DFT results

Task: estimate the rev-vdW-DF2 result for an ordered monolayer of the carboxylic acid C5H10O2 (R-COOH → RCOO* + H*, R = butyl, H* on a surface anion) on unpassivated (110) face of rutile-structured SnO₂ (2.33 molecules per nm², 1 per cell) (remark: this kind of calculation missed its lab check; sensitive to the slab's thickness; such changes were mostly too negative).
Answer: vacuum level shift ΔE_vac on coating, excluding band bending -1.92 eV

Task: estimate the r2SCAN+rVV10 on rev-vdW-DF2 geometries result for an ordered monolayer of the sulfonic acid C18H38O3S (R-SO3H → RSO3* + H*, R = octadecyl, H* on a surface anion) on uncovered β-Ga₂O₃ (010) surface (2.91 molecules per nm², 2 per cell) (remark: this kind of calculation missed its lab check; such changes were mostly too negative).
Answer: vacuum level shift ΔE_vac on coating, excluding band bending -0.43 eV

Q: What does r2SCAN+rVV10 on rev-vdW-DF2 geometries give for an ordered monolayer of the phosphonic acid C12H11O3P (R-PO(OH)2 → RPO3H* + H*, R = biphenyl-4-yl, H* on a surface anion) on uncovered (101̄0) surface of hexagonal wurtzite-type ZnO (3.98 molecules per nm², 2 per cell) (remark: this kind of calculation missed its lab check; such changes were mostly too negative; protons moved, so the layer isn't quite the equation's product)?
A: The vacuum level shift ΔE_vac on coating, excluding band bending is -0.47 eV.

Task: estimate the BEEF-vdW on rev-vdW-DF2 geometries result for an ordered monolayer of the phosphonic acid C12H11O3P (R-PO(OH)2 → RPO3H* + H*, R = biphenyl-4-yl, H* on a surface anion) on clean AlN(101̄0) surface (2.59 molecules per nm², 2 per cell) (remark: this kind of calculation missed its lab check; such changes were mostly too negative; protons moved, so the layer isn't quite the equation's product).
Answer: vacuum level shift ΔE_vac on coating, excluding band bending 1.60 eV

Q: What does rev-vdW-DF2 give for an ordered monolayer of the phosphonic acid C11H23O3P (R-PO(OH)2 → RPO3H* + ½ H2, R = undec-10-enyl) on bare NiAl(110) (3.46 molecules per nm², 2 per cell) (remark: this kind of calculation missed its lab check; such changes were mostly too negative)?
A: The ΔΦ is -1.43 eV.

Q: What does BEEF-vdW on rev-vdW-DF2 geometries give for an ordered monolayer of the amine C12H27N (R-NH2 → RNH2*, R = dodecyl) on bare Pt(111) surface (3.75 molecules per nm², 1 per cell) (remark: this kind of calculation missed its lab check; such changes were mostly too negative)?
A: The ΔΦ is -3.09 eV.

Q: What does r2SCAN+rVV10 on rev-vdW-DF2 geometries give for an ordered monolayer of the phosphonic acid C11H25O4P (R-PO(OH)2 → RPO3H* + ½ H2, R = 11-hydroxyundecyl) on bare Al(111) surface (3.63 molecules per nm², 1 per cell) (remark: this kind of calculation missed its lab check; such changes were mostly too negative; a thicker slab binds a little more weakly)?
A: The ΔΦ is -0.93 eV.

Task: estimate the r2SCAN+rVV10 on rev-vdW-DF2 geometries result for an ordered monolayer of the thiol C11H25NS (R-SH → RS* + ½ H2, R = 11-aminoundecyl) on bare Rh(111) surface (4.6 molecules per nm², 2 per cell) (remark: this kind of calculation missed its lab check; such changes were mostly too negative).
Answer: ΔΦ -2.42 eV

Task: estimate the rev-vdW-DF2 result for an ordered monolayer of the sulfonic acid C8H18O3S (R-SO3H → RSO3* + ½ H2, R = octyl) on bare Au(111) surface (3.92 molecules per nm², 2 per cell) (remark: this kind of calculation missed its lab check; such changes were mostly too negative; without the herringbone reconstruction).
Answer: ΔΦ -0.22 eV

Q: What does optB88-vdW on rev-vdW-DF2 geometries give for an ordered monolayer of the carboxylic acid C8H8O2 (R-COOH → RCOO* + H*, R = benzyl, H* on a surface anion) on unpassivated (110) face of rutile-structured TiO₂ (3.49 molecules per nm², 2 per cell) (remark: this kind of calculation missed its lab check; sensitive to the slab's thickness; such changes were mostly too negative)?
A: The vacuum level shift ΔE_vac on coating, excluding band bending is -1.00 eV.